Calculated properties

N/H anion-codoped Pca21 HfO2, N on 1.56% and H on 1.56% of the anion sublattice, stress-free, Hf32O62NH cell, uniform polarization reversal with the polar and spacer layers swapping roles
functional: r2SCAN+rVV10
average anion displacement relative to the cations: 0.571 Å
average effective charge carried by an anion during switching: -1.95 e

wurtzite ZnO containing 8.33 at.% beryllium relative to total cations, (0001) film at +1% biaxial strain, one quasi-random Zn44Be4O48 cell, uniform polarization reversal through the layered hexagonal structure
functional: r2SCAN+rVV10
average anion displacement relative to the cations: 1.170 Å
average effective charge carried by an anion during switching: -2.02 e

polar orthorhombic (Pca21) HfO2 with Sc on 6.25% of the cation sites and W on 3.12% of the cation sites, stress-free, one quasi-random Hf29Sc2WO64 cell, uniform polarization reversal with the polar and spacer layers swapping roles
functional: r2SCAN+rVV10
average anion displacement relative to the cations: 0.568 Å
average effective charge carried by an anion during switching: -1.95 e

Ti-alloyed polar Pca2₁ Hf0.5Zr0.5O2 with Ti on 12.5% of cation sites, (001) film at 0% biaxial strain, one quasi-random Hf14Zr14Ti4O64 cell, uniform polarization reversal with oxygen crossing the cation planes, through Pbcm
functional: r2SCAN+rVV10
average anion displacement relative to the cations: 0.709 Å
average effective charge carried by an anion during switching: -2.03 e

polar Pca2₁ HfO2 containing Lu on 6.25% of cation sites together with compensating O-site vacancies on 1.56% of O sites, (001) film at 0% biaxial strain, one quasi-random Hf30Lu2O63 cell, uniform polarization reversal with the polar and spacer layers swapping roles
functional: r2SCAN+rVV10
average anion displacement relative to the cations: 0.545 Å
average effective charge carried by an anion during switching: -1.95 e

wurtzite GaN containing 16.7 at.% indium relative to total cations, (0001) film at -2% biaxial strain, one quasi-random Ga40In8N48 cell, uniform polarization reversal through the layered hexagonal structure
functional: r2SCAN+rVV10
average anion displacement relative to the cations: 1.367 Å
average effective charge carried by an anion during switching: -2.91 e

polar orthorhombic (Pca21) HfO2 with Y on 6.25% of the cation sites, Gd on 6.25% of the cation sites and compensating vacancies on 3.12% of the O sites, stress-free, one quasi-random Hf28Y2Gd2O62 cell, uniform polarization reversal with the polar and spacer layers swapping roles
functional: r2SCAN+rVV10
average anion displacement relative to the cations: 0.481 Å
average effective charge carried by an anion during switching: -1.96 e